[r2SCAN meta-GGA] Ca3Ta2N4 in P-3m1: magnetic moment per atom = 0.00 μB/atom
[G₀W₀@r²SCAN] 1T-platinum(IV) sulfide: G0W0 Fermi surface complexity factor for electrons = 6.5, electron effective mass m* from single-shot GW along the axis of smallest mass = 0.37 mₑ, m_e* (G0W0, heaviest direction) = 0.45 mₑ, assured n-type complexity factor calculated with G0W0 = 6.4, assured electron density-of-states effective mass (G0W0) = 1.35 mₑ